crystal; system; method; remark; intrinsic-atomic-orbital (IAO) charge of N (ground state) [e]
Si3N4 on the polar faces of GaN; "N atom (bonded to 2 H at 1.01 Å and 1 Si at 1.70 Å; bonded to the added H; 1.6 Å into the amorphous Si3N4 from the interface at the N face (000-1) of GaN) at interstitial H (charge +1; 1.9 Å into the amorphous Si3N4 from the interface at the N face (000-1) of GaN) in a stack"; HSE06; one small model of the interface; -0.94
Al2O3/GaN(0001) interface; "N atom (bonded to 3 Ga at 1.85 Å; 2.1 Å from the defect's centre; 3.5 Å into the GaN from the interface at the N face (000-1) of GaN) at a Ga vacancy (charge -2; spin moment 1 μB; 4.2 Å into the GaN from the interface at the N face (000-1) of GaN) in a stack"; HSE06; "one small model of the interface; the glass has partly ordered"; -0.91